Crystal	Symmetry	System	Theory	Specific surface energy [J m⁻²]
boron nitride(010) slab	Amm2	-	r²SCAN	0.5
CoNi6Ga	P4/mmm	(111) surface	r²SCAN	2.2
ZnPtS$_2$(114) slab	P4$_2$/mmc	-	r²SCAN	0.8
MnFe$_6$Si(011) slab	Cmmm	-	r²SCAN	2.3